With GGA-PBEsol, we obtain for monoclinic ordered Na₀.₅Li₀.₅YS₂ (Cm) a harmonic average of the effective mass of holes over crystal directions of 0.495 m_0.